Calculated properties

Formula  Space group  System  Functional  Remark  Result
diamond (Fd-3m) with B on 1.56% of the C sites (2.8×10²¹ cm⁻³)  -  periodic array of neutral dopants, at the undoped r2SCAN lattice, no spin-orbit coupling  TASK on r²SCAN geometries  not checked against measurements  Fermi energy measured down from the top of the valence band in the dopant-free host with as many holes and a uniform neutralizing background 0.597 eV
ZnO (zinc oxide)  -  substitutional S impurity at the O site neighboring a substitutional Na impurity at the Zn site, charge +3, atom: S with 2 O at 1.63 Å, 1 Zn at 2.38 Å and 1 Na at 2.65 Å, part of the defect  PBEsol ΔSCF on r²SCAN geometries  such values missed their lab check, which had only other elements  S 2p core-level binding energy shift relative to substitutional S on the O site in charge state 0 4.67 eV
Sb-substituted TaSi2(10-12) (Si-terminated, one Si → Sb, site depth 4.2 Å)  -  -  rev-vdW-DF2  -  vertical offset of Sb above the highest atoms of the clean substrate -4.09 Å; off-site displacement of Sb 0.07 Å; nearest-neighbor Sb–Ta distance 2.70 Å; nearest-neighbor Sb–Si distance 2.71 Å; net Bader charge of Sb -0.35 e; maximum host-atom displacement 0.18 Å
4H-silicon carbide  P6_3mc  O interstitial neighboring an O interstitial, 4H polytype, charge -1, spin 1/2, about C1 symmetry, nucleus: Si with 4 C at 1.86 to 1.90 Å, 1.86 Å from the atom with the most spin  PBEsol on HSE06 geometries  this charge is never the stable one  Voronoi atomic spin population ρ 0.014 electrons
second intermediate in the aqueous cleavage of the Si-N bond of Si(NHSiH3)(NH2)2-NH2 (a cluster model of silicon nitride) by acid hydrolysis with H3O⁺  -  3 further explicit waters, etchant at 1 mol/L, associative path; at this point: adduct  B3LYP-D4/C-PCM  -  silicon–nitrogen separation along the bond to the leaving group 2.061 Å; internuclear separation R(Si–O) of the new bond 1.756 Å; angle between the newly formed bond and the leaving-group bond 176 °
the reactant complex of the gas-phase protolysis Ir(EtCp)(cod) + HI → Ir(cod)I + EtCpH  -  singlet; EtCpH: 1-ethylcyclopentadiene, cod: 1,5-cyclooctadiene  PBE0-D3(BJ)//ωB97X-D3(BJ)  not checked against measurements  H(298 K) − ΣH(free reactants, 298 K) -31.6 kJ mol⁻¹
prereaction complex for the ligand exchange WCl6(g) + AlI3(g) → WCl5I(g) + AlClI2(g)  -  multiplicity = 1  PW6B95-D3(BJ)//ωB97X-D3(BJ)  not checked against measurements  H(298 K) − ΣH(free reactants, 298 K) -60.2 kJ mol⁻¹
amorphous phase of In-Ga-Zn-O with 1:1:2 cation stoichiometry  -  O atom (bonded to 2 In and 1 Ga at 1.85 to 2.20 Å), melt-quench model no. 1, without defects  HSE06 on r²SCAN geometries  such values missed their lab check; a learned potential made the glass  ¹⁷O C_Q 4.32 MHz
interfacial N in the Cu(111)/two-layer graphene coincidence supercell  -  one solute atom per 0.66 nm², matched at 12:13 surface cells, rotated by 16.1°, graphene strained by -1.5% and -1.5%  r²SCAN+rVV10  the same calculation in r2SCAN missed its lab check; an idealized interface, with no sites tried inside the graphene  segregation-induced change in the ideal work of separation per solute atom left on the graphene side (Rice-Wang, negative = embrittling) 3.16 eV; change in the work of separation per area (solute on the graphene fracture surface) 0.77 J/m²
the aqueous cleavage of the Hf-O bond of HfF3-OSi(OH)3 (a cluster model of a silicate of Hf) by H3PO4  -  3 further explicit waters, etchant at 1 mol/L, a path on which the metal first binds the new group  PBE0-D3(BJ)/SMD//B3LYP-D4  this method missed its lab check; rough, as its top isn't a saddle; the metal has fewer neighbors than in many solids, so may react far more easily than its film; the metal may hold too few waters; ωB97M-V's barriers on metals are below measured ones; forms with a further bridge, which can be much lower, were left out  Gibbs free energy of activation ΔG‡ at 25 °C for the greatest climb from the reactants or any previously reached minimum 56.2 kJ mol⁻¹; common logarithm of the transition-state theory (TST) rate per bond per second in 1 molar etchant at 25 °C 2.9
alpha-alumina  -  substitutional As impurity at the O site, q = -1, without phonon-carrier scattering, orientational average  HSE06 (partly with r²SCAN force constants) + T-matrix and Boltzmann transport  the same calculation in r2SCAN missed its lab check on dopants that give free carriers; the defect's scattering is probably a little low  κ_lat(300 K) at a defect concentration of 1×10¹⁷ cm⁻³ 37.3 W/mK; phononic thermal conductivity at 300 K with 1 × 10¹⁸ defects per cubic centimeter 37.0 W/mK; κ_lat(300 K) at a defect concentration of 1×10¹⁹ cm⁻³ 34.6 W/mK; lattice thermal conductivity at 300 K for a defect concentration of 1 × 10²⁰ cm⁻³ 24.1 W/mK; lattice thermal conductivity κ_L (300 K, 1e21 defects/cm³) 10.8 W/mK
H-covered Si(001)-2×1, with one P atom just under the site  -  reaction GeH4(g) + H* → GeH3* + H2(g) (exchange with a surface group; the molecule's Ge atom gives one of its own H atoms to the leaving group, and takes the surface's) at a surface Si atom, 2.36 nm² cell  HSE06-D3(BJ)//r²SCAN+rVV10  not checked against measurements; its electronic state is in doubt; other bonds change too; the product isn't quite the equation's; the saddle covers only part of the step  reverse barrier from the adsorbed products 0.96 eV
gas-phase ion-pair formation e⁻ + RhCp(C2Me2) → RhCp⁻ + MeC≡CMe⁺ + e⁻  -  C2Me2: 2-butyne  PBE0-D3(BJ)//ωB97X-D3(BJ)  not checked against measurements; the double hybrid and the other functionals disagree  thermochemical threshold at 0 K 11.07 eV
Ca5Au4  P2_1/c  crystal structure from r2SCAN, cell edges c, a, b in order of increasing length  PBEsol + Boltzmann transport with a constant mean free path  the same calculation in r2SCAN missed its lab check  Hall carrier concentration n_H at 295 K (from the magnitude of the mean R_H) 1.87 ×10²² cm⁻³; μ_H(295 K) per nm of mean free path 1.30 cm²/Vs
Si(100)-(2×1), with one F on each dimer atom  -  surface F atom (bonded to Si, and to Al of the adsorbate; level with the adsorbate-free surface's top heavy atom) beside reacted AlMe2Cl (split into CH3AlClF (with F from the slab, on F) and CH3 (on Si)), coverage 0.85 per nm²  PBEsol ΔSCF on r²SCAN+rVV10 geometries  its lab check passed, but had no case like this; other products may be lower  F 1s XPS peak position on a binding-energy scale zeroed at the adsorbate-free surface's vacuum level and calibrated with one measured line 693.17 eV
substitutional S on Al sites at the Σ3 (111)[1-10] STGB in CsCl-structured NiAl  -  7.04 at/nm² of solute  PBEsol + Landauer transport  the same calculation in r2SCAN missed its lab check on pure metals' clean boundaries; the solute changed the boundary's structure; may not be converged  ΔRA relative to the clean boundary 0.922 fΩ m²; RA product 1.60 fΩ m²; R̄ 63.4 %; G/A (Landauer) 0.3959 ×10¹⁵ S/m²
a-TiO2 with a surface OH coverage of 4.1 per nm²  -  reaction C5H13O2Si* + H2 → C5H14O2Si + H* at a full inhibitor layer of trimethoxy(propyl)silane (bound by Si(nPr)(OMe)3 + H* → SiC5H13O2* + CH4O; 2.0 per nm²), supercell area of 1.46 nm²  optB88-vdW//r²SCAN+rVV10  r2SCAN+rVV10 missed its lab check on layers' densities and losses; one patch of a glass that a learned potential made  activation energy from the adsorbed state 2.34 eV; transition-state energy relative to the separated reactants 2.24 eV; reaction energy from the separated reactants to the adsorbed products 1.26 eV; overall reaction energy, separated reactants to separated products 2.50 eV; ΔE, separated reactants → separated products, annealed surface 2.35 eV; product desorption energy 1.23 eV
reaction of [MoF6(OH)]⁻ with HF in water to give [MoF7]⁻ and H2O  -  -  ωB97M-V/C-PCM//B3LYP-D4 with no outer waters  not checked against measurements, and ωB97M-V/SMD's mean absolute error on binding constants is 8.1 log units  log K_eq at 25 °C 0.3
low-density non-crystalline InGaZnO4 (mass density 5.24 g/cm³)  -  Ga atom (neighbours O at 1.75, 1.80 and 1.80 Å; nearest metal Zn at 2.78 Å; 2.29 Å from the defect) at an O vacancy (charge +2; the missing O was bonded to 2 Ga and 1 Zn; nearest metals Ga at 2.3 Å, Ga at 2.8 Å, Zn at 3.4 Å and In at 4.0 Å)  LAK ΔSCF on r²SCAN geometries  not checked against measurements; a learned potential made the glass; without the cell's charged background, about 0.2 eV higher per unit of positive charge  Ga 2p chemical shift in binding energy, referenced to the average of all Ga sites in the defect-free film 0.92 eV
the gas-phase reaction NbOCl3 → NbOCl2 + Cl  -  -  a collision-limit estimate on ωB97M(2)//PBE0-D3(BJ) with Lindemann falloff  not checked against measurements  decadic logarithm of the maximum rate coefficient in s⁻¹ at 300 °C in 100 Pa of N2 -22.9
a-HfO2 with a surface OH coverage of 6.7 per nm²  -  reaction MoCl5 → MoCl4* + Cl* at a full inhibitor layer of butanethiol (bound by BuSH + OH* → C4H9S* + H2O; 3.3 per nm²), supercell area of 1.19 nm²  rev-vdW-DF2//r²SCAN+rVV10  not checked against measurements; one patch of a glass that a learned potential made; other bonds change too  reaction energy from the separated reactants to the adsorbed products -0.61 eV
S substituting for one Cu atom at a depth of 2.5 Å in Cu(110)  -  -  rev-vdW-DF2  -  vertical offset of S above the highest atoms of the clean substrate -2.66 Å; off-site displacement of S 0.19 Å; nearest-neighbor S–Cu distance 2.40 Å; net Bader charge of S -0.63 e; maximum host-atom displacement 0.10 Å
C at the 22° (10 -9 -1 7)/(5 -11 6 7) asymmetric GB in hcp Ru  -  most stable arrangement found, 3.37 solute atoms per nm²  r²SCAN  not checked against measurements  segregation energy per solute, mean, from its most favourable site in bulk Ru (negative if bound) -1.61 eV
pristine Ir(111)  -  ordered monolayer of the carboxylic acid C19H38O2 (R-COOH → RCOO* + ½ H2, R = octadecyl), coverage 3.93 molecules nm⁻², 1 per surface cell  rev-vdW-DF2  this kind of calculation missed its lab check  molecular layer thickness, taken as the vertical distance from the uncoated surface's top atom to the layer's top atom, H not counted 18.8 Å
Lu3Pd2Ga9  Immm  r²SCAN geometry, a < b < c setting  HSE06  -  ρλ along the a axis at constant λ 32.2 ×10⁻¹⁶ Ω m²; resistivity–mean free path product for transport along b, constant-λ approximation 39.9 ×10⁻¹⁶ Ω m²; ρλ along the c axis at constant λ 45.2 ×10⁻¹⁶ Ω m²; ρλ product (constant mean free path, from the direction-averaged conductivity) 38.3 ×10⁻¹⁶ Ω m²
CHNC on Ni-terminated delta-Ni2Si(100) (axes b < a < c)  -  -  rev-vdW-DF2  -  Bader charge on the adsorbate (net) -0.66 e; ΔΦ upon adsorption (1 adsorbate per 1.05 nm²) 0.08 eV; highest harmonic vibrational frequency of the adsorbate 2986 cm-1
NiCl2 (10-14)  -  reaction Ni(NMe3)2* + 2 Cl* → Ni vacancy + NiCl2(NMe3)2(g) at a top Ni atom (originally bonded to 5 Cl), cell area 1.44 nm²  rev-vdW-DF2//r²SCAN+rVV10  not checked against measurements  desorption energy (E_des) of the etch product 1.54 eV
amorphous phase of In-Ga-Zn-O with 1:2:1 cation stoichiometry  -  O atom (bonded to 1 In, 1 Ga and 1 Zn; 3.12 Å from the defect) at interstitial H (charge -1; as H on metal; nearest metals Zn at 1.7 Å, In at 2.0 Å, In at 2.6 Å, Zn at 3.0 Å and Ga at 3.1 Å)  HSE06 on r²SCAN geometries  such values missed their lab check; a learned potential made the glass; usually not the lowest form at this charge  ¹⁷O C_Q 3.97 MHz
amorphous In-Ga-Zn oxide (In:Ga:Zn = 1:3:2)  -  defect-free, quenched sample 3  r²SCAN ΔSCF  such values missed their lab check; a learned potential made the glass  shift of the mean ΔBE (O 1s − In 3d) from its value in crystalline In2O3 0.05 eV; change in mean [BE(O 1s) − BE(Ga 2p)] vs. crystalline β-Ga2O3 -0.27 eV; shift of the mean ΔBE (O 1s − Zn 2p) from its value in crystalline ZnO -0.33 eV
gas-phase electron-impact dissociative ionization e + SO(OH) → S(OH)⁺ + O + 2e  -  -  ωB97M-V//ωB97X-D3(BJ)  not checked against measurements  thermochemical threshold at 0 K 14.38 eV
gaseous PdBr  -  name: palladium monobromide  CCSD(T)//ωB97X-D3(BJ)  not checked against measurements; includes a large, rough spin-orbit shift  vertical IP 9.30 eV; IP_ad 9.29 eV
TaNF2* → TaNF* + F* on the N-terminated ε-TaN(10-11) surface  -  -  harmonic transition-state theory on r²SCAN+rVV10//rev-vdW-DF2  the same calculation in rev-vdW-DF2 missed its lab check on barriers  log10 k_f(200 °C) in s⁻¹ 5.7; log10 k_f(300 °C) in s⁻¹ 7.0; log10 k_f(400 °C) in s⁻¹ 7.9; common logarithm of the rate constant of the back reaction in s⁻¹ per site, at 300 °C and unit coverages 5.6